Simulation summary

additional strontium atom in an amorphous SiBCN matrix containing 8% hydrogen, charge +2, mean over cells' lowest sites
functional: DFT (r2SCAN)
remark: this method missed its lab check; the glass is a bond-switching model; the guest binds to a flaw of the glass in some cells
distance from Sr to its nearest neighbor: 2.51 Å

interstitial Sr in organosilicate glass (SiCOH), CH3/Si = 1/3, charge 0, mean over cells' lowest sites
functional: DFT (r2SCAN)
remark: this method missed its lab check; the glass is a bond-switching model
distance from Sr to its nearest neighbor: 2.26 Å

an extra Sr atom in hydrogenated amorphous silicon carbide (SiC:H) with 42% H, charge 0, mean over cells' lowest sites
functional: DFT (r2SCAN)
remark: this method missed its lab check; the glass is a bond-switching model
distance from Sr to its nearest neighbor: 2.50 Å